1. Pt3IrSi4 in Pm, +3% biaxial strain in the (001) plane: MACE-MPA-0 (machine-learned potential) E_strain 21.57 meV/atom, average in-plane stress (tensile positive) 7.072 GPa
2. PtNi3Si4 in P21, +4.5% uniaxial strain along [001]: MACE-MPA-0 (machine-learned potential) E_strain 5.484 meV/atom, longitudinal stress in uniaxial tension (+) or compression (−) 3.025 GPa
3. HfWTi2O8 in Pmmm, +2.4% biaxial strain in the (001) plane, other dimensions held: PET-OMat-S (machine-learned potential) E_strain 22.84 meV/atom, average in-plane stress (tensile positive) 12.35 GPa
4. Sc8AlInN10 in P2/m, +4.5% biaxial strain in the (001) plane, other dimensions held: PET-MAD-S 1.6 (machine-learned potential) E_strain 65.52 meV/atom, average in-plane stress (tensile positive) 18.96 GPa
5. LiOH (anhydrous lithium hydroxide) in R3m, -1.5% uniaxial strain along [0001]: PBEsol E_strain 0.750 meV/atom, longitudinal stress in uniaxial tension (+) or compression (−) -1.535 GPa
6. Mo2S2SeTe in P3m1, +2% uniaxial strain along [0001], other dimensions held: PBE+D3(BJ) E_strain 1.224 meV/atom, longitudinal stress in uniaxial tension (+) or compression (−) 1.146 GPa
7. Cs2PbSnI6 in P4/m, -1.2% biaxial strain in the (001) plane: PET-OMat-S (machine-learned potential) E_strain 1.241 meV/atom, average in-plane stress (tensile positive) -0.346 GPa
8. Sn4S5Se3 in R3m, -2.25% uniaxial strain along [1-100]: LDA E_strain 2.891 meV/atom, longitudinal stress in uniaxial tension (+) or compression (−) -1.738 GPa
9. Cd3Se2Te in Cmc21, -3.6% uniaxial strain along [100], other dimensions held: bond-order (force field) E_strain 6.890 meV/atom, longitudinal stress in uniaxial tension (+) or compression (−) -2.451 GPa
10. NaLaTi2O6 (sodium lanthanum titanate) in I-42m, +2.4% biaxial strain in the (001) plane: SevenNet-0 (machine-learned potential) E_strain 11.56 meV/atom, average in-plane stress (tensile positive) 6.479 GPa
11. delafossite copper(I) aluminate in R-3m, -2.4% biaxial strain in the (0001) plane: LDA E_strain 13.54 meV/atom, average in-plane stress (tensile positive) -9.882 GPa
12. rock-salt SnSe in Fm-3m, +2% biaxial strain in the (001) plane: PBEsol E_strain 8.760 meV/atom, average in-plane stress (tensile positive) 2.758 GPa
13. ZrTi7N8 in C2/m, +0.5% biaxial strain in the (001) plane: GFN1-xTB (tight binding) E_strain 0.825 meV/atom, average in-plane stress (tensile positive) 1.997 GPa
14. Ga2Al2P3As in Amm2, -2.4% uniaxial strain along [010]: PBE E_strain 5.033 meV/atom, longitudinal stress in uniaxial tension (+) or compression (−) -3.091 GPa
15. orthorhombic potassium metaniobate, +4.5% shear strain between [001] and [010]: revPBE E_strain 0.492 meV/atom, τ_shear 0.202 GPa
16. NiAuSn8 in C222, +1% biaxial strain in the (001) plane: MACE-MPA-0 (machine-learned potential) E_strain 1.342 meV/atom, average in-plane stress (tensile positive) 0.862 GPa